Computed values

V2IrPd3 (Pmm2), Mössbauer signal from 193Ir nuclei by r2SCAN => Ir quadrupole splitting 2.04 mm/s, Ir-site V_zz 13.2 ×10²¹ V/m², Ir quadrupolar asymmetry parameter η_Q 0.12
La2Mn3FeSi4 (P-4m2) by r²SCAN + SOC => orbital magnetic moment of lanthanum with spins along c -0.007 μ_B
Y2Pd2Pt4Si (I4/mmm) by r2SCAN => Pt-site V_zz -8.52 ×10²¹ V/m², Pt quadrupolar asymmetry parameter η_Q 0.93
Fe6Ga (R-3m) by r²SCAN + SOC => magnetocrystalline anisotropy constant -0.071 MJ/m³, magnetocrystalline energy -0.0061 meV per magnetic atom
Sc3FeAu2 (P4/mmm) by r2SCAN => Au-site V_zz -9.64 ×10²¹ V/m², Au quadrupolar asymmetry parameter η_Q 0.00, magnitude of the Au quadrupole coupling constant 128 MHz, maximum gold nuclear quadrupole resonance (NQR) frequency 63.8 MHz
SrSnO3 (Cmcm), chlorine-on-oxygen substitution (ClO), 8f position, fractional coordinates 0, 0.37, 0.55, synthesis conditions most favouring the defect by r²SCAN with HSE06 band edges (remark: further charges may be stable) => formation energy in the +1 charge state with the Fermi level at the valence band maximum -0.71 eV
ScZrFe (C2/m) by r²SCAN + SOC => m_orb(Sc) for M ∥ b 0.003 μ_B, m_orb(Fe) for M ∥ b 0.044 μ_B, Sc orbital moment for magnetization along [1 0 0.39] 0.002 μ_B, Zr orbital moment for magnetization along [1 0 0.39] -0.013 μ_B, Fe orbital moment for magnetization along [1 0 0.39] 0.042 μ_B
Mg2Pb (Fm-3m), n-type conduction by HSE06 + SOC => Seebeck coefficient at 900 K and a carrier concentration of 1e+18 cm⁻³ -78 uV/K, Seebeck coefficient at 900 K and a carrier concentration of 1e+19 cm⁻³ -80 uV/K, Seebeck coefficient at 900 K and a carrier concentration of 1e+20 cm⁻³ -100 uV/K, Seebeck coefficient at 900 K and a carrier concentration of 1e+21 cm⁻³ -107 uV/K
Ni2IrInB (P4/mmm), Mössbauer signal from 193Ir nuclei by r2SCAN => Ir quadrupole splitting -3.66 mm/s, Ir-site V_zz -23.7 ×10²¹ V/m², Ir quadrupolar asymmetry parameter η_Q 0.00
AuSn2Te (R3m) by r²SCAN+rVV10 => Au-site V_zz -7.46 ×10²¹ V/m², Au quadrupolar asymmetry parameter η_Q 0.00, magnitude of the Au quadrupole coupling constant 98.6 MHz, maximum gold nuclear quadrupole resonance (NQR) frequency 49.3 MHz
Ba3ZnNb2O9 (P-3m1), cobalt-on-zinc substitution (CoZn) by r²SCAN with HSE06 band edges (remark: further charges may be stable) => (0/-1) acceptor level below the conduction band 0.71 eV
Mo2Pt (C2/m) by r2SCAN => Pt-site V_zz -4.22 ×10²¹ V/m², Pt quadrupolar asymmetry parameter η_Q 0.20
La5Ge6 (Cmmm) by r2SCAN => average volume per atom 26 A^3/atom
La8IrPt2 (C2/m) by r2SCAN => Ir-site V_zz -16.8 ×10²¹ V/m², Ir quadrupolar asymmetry parameter η_Q 0.52, magnitude of the Ir quadrupole coupling constant 331 MHz, maximum iridium nuclear quadrupole resonance (NQR) frequency 173 MHz, Pt-site V_zz 21.4 ×10²¹ V/m², Pt quadrupolar asymmetry parameter η_Q 0.32
Ir2Zn3Al8 (Cmmm) by r2SCAN => Ir-site V_zz -10.4 ×10²¹ V/m², Ir quadrupolar asymmetry parameter η_Q 0.76, magnitude of the Ir quadrupole coupling constant 205 MHz, maximum iridium nuclear quadrupole resonance (NQR) frequency 112 MHz
Cs3AuF6 (P4/mnc), 197Au Mössbauer spectrum by r2SCAN => Au quadrupole splitting -3.08 mm/s, Au-site V_zz -29.0 ×10²¹ V/m², Au quadrupolar asymmetry parameter η_Q 0.00
LiMn2F7 (C2/c) by r²SCAN+U shifted to the HSE06 gap => refractive index at 589 nm for light polarized at 39° to a 1.62, principal index of refraction at λ = 589 nm with vibration direction 42° from c 1.69
C14H26AuF6N10Ni2O4P (P-1), 197Au Mössbauer spectrum by r²SCAN+rVV10 => Au quadrupole splitting 5.67 mm/s, Au-site V_zz 53.4 ×10²¹ V/m², Au quadrupolar asymmetry parameter η_Q 0.06
Zr3OsCu (Cmcm), 189Os Mössbauer spectrum by r2SCAN => Os quadrupole interaction eQV_zz -3.89 mm/s, Os-site V_zz -5.47 ×10²¹ V/m², Os quadrupolar asymmetry parameter η_Q 0.70
Li2Ti6O13 (C2/m), p-type transport by HSE06 + SOC (remark: The holes are so heavy that they may hop rather than move in bands, which the calculation assumes) => maximum power factor divided by relaxation time at 600 K 12 ×10¹⁰ W/(m K² s), maximum power factor divided by relaxation time at 900 K 14 ×10¹⁰ W/(m K² s)
TaMnFe (Imma) by r²SCAN + SOC => m_orb(Ta) for M ∥ b -0.018 μ_B, m_orb(Mn) for M ∥ b -0.004 μ_B, orbital magnetic moment of tantalum with spins along c -0.016 μ_B, orbital magnetic moment of manganese with spins along c -0.004 μ_B
Au(SeH)Se (C2/m), 197Au Mössbauer spectrum by r²SCAN+rVV10 => Au quadrupole splitting 2.61 mm/s, Au-site V_zz 24.1 ×10²¹ V/m², Au quadrupolar asymmetry parameter η_Q 0.35
Nb2Co2Zn (P4/mbm) by r2SCAN (remark: The state that began with all its spins parallel has moments of quite other sizes, and lies 31 meV per spin above this order in r2SCAN, which is far less than in the model. So its spins don't follow the model, and none of these values can be relied on) => mean combined spin moment of each Co atom and the polarization it induces 0.47 μ_B
Ta3O8 (Pmma) by r2SCAN => elastic stiffness constant C12 58.6 GPa, elastic stiffness constant C22 599 GPa, elastic stiffness constant C23 60.7 GPa